Computed values

- wurtzite AlN with B on 4.17% of the cation sites and La on 4.17% of the cation sites, stress-free, one quasi-random Al44B2La2N48 cell, lowest unconstrained path found for polarization reversal in 48 formula units: HSE06 on r2SCAN+rVV10 geometries calculated VBM–CBM gap (at the transition state) 4.4 eV
- Ru_i in amorphous CaMgSi2O6, q = +2, mean over supercells: DD-PBE0 on r2SCAN geometries (remark: not checked against measurements; a learned potential made the glass; a lower path may be missing) effective migration barrier over 10 Å, measured from the lowest site 2.67 eV
- α-cristobalite SiO2(101) with 4.9 single silanols per nm², band of the Si-O stretch of OH bonded to Ru and Si (one mode per cell) at the reacting site after the step O-Ru(EtCp)* + N2H4 → O-Ru(NHNH2)* + EtCpH (earlier: Ru(EtCp)(dmpd) binds at O-H and loses dmpd as Hdmpd; dmpd = 2,4-dimethylpentadienyl), 1.6 nm² cell: r2SCAN+rVV10 (remark: not checked against measurements; the product may have lower forms) infrared intensity per cell for polarization perpendicular to the surface 33 km/mol
- the reaction H2O* → OH* + H* on Ir(111) precovered with 2.9 CH2CHCH2 per nm², 1.03 nm² cell: harmonic transition-state theory on optB88-vdW//rev-vdW-DF2 (remark: the same calculation in rev-vdW-DF2 missed its lab check on clean surfaces' barriers) decadic logarithm of the forward rate coefficient in s⁻¹ at 200 °C 5.1, decadic logarithm of the forward rate coefficient in s⁻¹ at 300 °C 6.0, decadic logarithm of the forward rate coefficient in s⁻¹ at 400 °C 6.7, log10 of the reverse rate constant in s⁻¹ at 300 °C, per site at unit coverages 7.6
- adsorbate-free Si(100) with buckled Si-Si dimers in a p(2×2) arrangement, C atom (bonded to 3 H and C; one of 4 alike) of intact adsorbed Hf(NEtMe)4, coverage = 0.42/nm2: r2SCAN on r2SCAN+rVV10 geometries ground-state q_Bader(C) -0.03 e, C Bader charge (core-hole state, incl. hole charge) -1.08 e, screening electrons gained by the adsorbate with the core hole (Bader count, which overstates charge transfer) 0.19, difference between the highest and lowest initial-state C 1s shifts of like atoms 0.24 eV
- Al1 N1, complex of interstitial H and Y substituting for Al, charge 0, spin 1/2, about Cs symmetry, nucleus: Al with 4 N at 1.85 to 1.93 Å and 1 H at 2.00 Å, 2.0 Å from the atom with the most spin, mean of 2 alike: PBEsol on HSE06 geometries (remark: this charge is never the stable one) ²⁷Al quadrupolar coupling constant 4.29 MHz, net spin within the atom's Voronoi cell 0.007 electrons
- amorphous In-Ga-Zn oxide (In:Ga:Zn = 1:4:1), Ga atom (bonded to 4 O; 3.49 Å from the defect) at an O vacancy (charge 0; the missing O was bonded to 3 Ga; nearest metals Ga at 2.2 Å, Ga at 2.3 Å, Ga at 2.3 Å, Zn at 2.8 Å and Ga at 3.1 Å): LAK on r2SCAN geometries (remark: such values missed their lab check; a learned potential made the glass; includes a lasting rearrangement of the glass) ⁷¹Ga QCC (C_Q) -20.0 MHz
- 3C-SiC in F-43m, Al on Si's site next to C on Si's site, 3C polytype, charge 0, spin 1/2, about Cs symmetry, nucleus: Si with 4 C at 1.88 to 1.93 Å, 3.31 Å from the atom with the most spin, mean of 2 alike: PBEsol on HSE06 geometries net spin within the atom's Voronoi cell 0.000 electrons
- Ge(111) with a monolayer of H (one on each outermost Ge atom), etch step (*Ge)GeF3 + HF(g) + HF(g) → *GeH + GeF4(g) + HF(g) (HF breaking the last Ge-Ge back bond, with a second HF as the proton's relay; once the site has reacted with 2 HF), 1.25 nm² surface cell: HSE06-D3(BJ)//r2SCAN+rVV10 (remark: its k-points omit Γ, so the gap may be too wide) calculated Eg of the thin slab before reaction, surface states included 1.85 eV, slab HOMO energy vs. vacuum before the reaction step -5.63 eV, lowest unoccupied level of the slab relative to the vacuum level before reaction -3.79 eV
- Ga1 In1 O4 Zn1 in P2/m, Re substituting for Ga, Ga and Zn ordered in rows, charge +1, spin 3/2, about C1 symmetry, nucleus: Ga with 5 O at 1.85 to 2.21 Å, 3.5 Å from the atom with the most spin: r2SCAN on HSE06 geometries (remark: the isotropic part lacks core polarization; in a test radical the isotropic part was over 25% off the all-electron value) A_iso(⁶⁹Ga) 97.3 MHz, anisotropic part (A∥ − a_iso)/2 of the ⁶⁹Ga hyperfine interaction 2.62 MHz
- CHOH adsorbed on Mo(110) already carrying 2.7 N(CH3)2 adsorbates per square nanometre, surface cell area 1.12 nm²: rev-vdW-DF2 (remark: this method missed its lab check on clean surfaces; an adsorbed state may be short-lived) ΔΔE_ads vs. clean surface (positive = weaker binding) -0.02 eV
- amorphous In-Ga-Zn oxide (In:Ga:Zn = 1:3:2), O atom (bonded to 1 In, 1 Ga and 2 Zn; 2.92 Å from the defect) at interstitial H (charge -1; as a hydroxyl; nearest metals Ga at 2.4 Å, Zn at 2.4 Å, In at 2.7 Å, Ga at 3.0 Å and Ga at 3.0 Å): DFT (r2SCAN) (remark: such values missed their lab check; a learned potential made the glass; metals trap two of the electrons, and in HSE06 such forms are almost never as stable as charge +1) ¹⁷O quadrupolar coupling constant C_Q -2.43 MHz, asymmetry ηQ of the quadrupole coupling tensor 0.79
- ZrO2(-111) (monoclinic, hydroxylated, bridging OH at 4.5 nm⁻²), N atom (bonded to 2 C and Sn; one of 2 alike) of intact adsorbed Sn(NMe2)4, coverage = 0.75/nm2: PBEsol ΔSCF on r2SCAN+rVV10 geometries (remark: not checked against measurements; a bond of the surface opens) N 1s core-level shift relative to N bonded to 2 C and Sn in gas-phase Sn(NMe2)4 -1.27 eV
- gas-phase dissociative ionization e⁻ + YCl2(NMe2) → YCl2 + NMe2⁺ (rearranged) + 2 e⁻: B2GP-PLYP-D3(BJ)//ωB97X-D3(BJ) (remark: not checked against measurements) 0 K thermochemical limit for the reaction 9.52 eV
- hexagonal La2O3 in P-3m1, complex of Ge substituting for La and F substituting for O, charge -1, spin 1/2, on the O site with 4 La at a mean 2.39 Å, about C1 symmetry, nucleus: F with 3 La at 2.45 to 2.50 Å and 2 O at 2.79 to 2.80 Å, part of the defect, 3.21 Å from the atom with the most spin: r2SCAN on HSE06 geometries (remark: this charge is never the stable one; in a test radical the isotropic part was over 25% off the all-electron value) Fermi contact hyperfine constant for ¹⁹F 13.2 MHz, anisotropic ¹⁹F hyperfine constant b (A∥ = a + 2b) 4.02 MHz
- parallel AbC BccB stacking of a GaSe-prototype InS layer on a ZrSe2 layer, stacking sequence read from the bottom up, capital letters denote anions, lattice-matched by strain: DFT (LDA) (remark: not checked against measurements) energy relative to AbC AbbA stacking 28.37 meV per unit cell, interlayer distance between facing atomic planes 2.964 Å, electrostatic potential jump from the vacuum below to the vacuum above -48.4 mV, interlayer shear frequency ωS in the rigid-layer model 11.1 cm-1, interlayer breathing mode frequency in the rigid-layer approximation 30.1 cm-1
- clean Al(111), N atom (in C6H18N3Sn; bonded to 2 C and Sn, and to Al of the surface; one of 2 alike) of reacted Sn(NMe2)4 (split into C6H18N3Sn (on Al) and C2H6N (on Al)), coverage = 0.91/nm2: PBEsol ΔSCF on r2SCAN+rVV10 geometries (remark: its lab check passed, but had no case like this; other products may be lower) N 1s BE (vs. EF, one-point calibration to experiment) 398.26 eV
- Te1 Zn1, vanadium substituting for Zn: hybrid DFT (HSE06) (remark: this method missed its lab check on levels) photoluminescence linewidth at 300 K for recombination of a conduction-band electron with the defect in charge state +1 0.30 eV
- ZnO (P63mc) with Mn on 2.78% of the Zn sites (1.2×10²¹ cm⁻³), periodic array of neutral dopants, at the undoped r2SCAN lattice, no spin-orbit coupling: LAK on r2SCAN geometries (remark: not checked against measurements) calculated centroid of the second-lowest majority-spin impurity band in the band gap, measured from the valence band maximum 0.86 eV, calculated onset of the second-lowest majority-spin impurity band in the band gap above the VBM 0.77 eV, calculated second-lowest majority-spin in-gap impurity band, top above E_VBM 0.95 eV, filled fraction of the second-lowest in-gap impurity band (majority spin) 100 %, Mn character of the second-lowest majority-spin impurity band in the band gap 67 %, weight of the second-lowest majority-spin in-gap impurity band on the atoms neighboring Mn 22 %
- clean Re(0001), ordered monolayer of the thiol C12H26S (R-SH → RS* + ½ H2, R = dodecyl), molecular coverage 4.36 nm⁻², 2 per periodic cell: rev-vdW-DF2 no. of gauche bonds in tails 0 per cell, mean molecule–substrate bond count 2.5 per molecule, average distance from the adsorbate's S to the surface Re atoms it is bonded to 2.50 Å
- an extra Cl atom in amorphous W4N, mean over cells: DFT (r2SCAN) (remark: not checked against measurements; an unconverged hop may be higher; a learned potential made the glass) ZPE correction to E_perm from Cl2 gas 0.03 eV
- metal-ferroelectric-metal stack of (001)-oriented P4mm PbTiO3 and Pt(001) electrodes at zero bias, N = 17 cation planes, PbO-terminated, fcc Pt with the film's in-plane lattice constant, sharp-interface single-domain model, Ba on all terminal cation sites of the top interface: RPBE on r2SCAN+rVV10 geometries (remark: not checked against measurements; carriers spilled into the film in r2SCAN+rVV10, so barriers and fields reflect a pinned band edge, not the interface) difference in electron barrier height averaged over both contacts (upward minus downward polarisation) -0.61 eV
- amorphous Ga-Zn mixed oxide with a molar Ga-to-Zn ratio of 1:5, O atom (bonded to 1 Ga and 2 Zn; 2.95 Å from the defect) at an O vacancy (charge 0; the missing O was bonded to 1 Ga and 3 Zn; nearest metals Ga at 1.6 Å, Zn at 1.7 Å, Zn at 2.6 Å, Zn at 2.8 Å and Ga at 3.2 Å): HSE06 on r2SCAN geometries (remark: such values missed their lab check; a learned potential made the glass) ¹⁷O quadrupolar coupling constant C_Q 4.79 MHz
- m-HfO2, complex of W substituting for Hf and La substituting for Hf, charge -2, spin 3/2, about C1 symmetry, nucleus: Hf with 7 O at 2.03 to 2.27 Å, 3.35 Å from the atom with the most spin: hybrid DFT (HSE06) net spin within the atom's Voronoi cell 0.010 electrons, Ns↑ − Ns↓ in the atom's PAW sphere 0.001 electrons, d-orbital spin population in the atom's PAW sphere 0.010 electrons